Calculated properties

SevenNet-l3i5 (machine-learned potential) gives tetragonal hafnium titanate (space group P-4m2, no. 115) (remark: without LO-TO splitting) a maximum zone-center phonon frequency (no LO-TO splitting) of 688 cm⁻¹.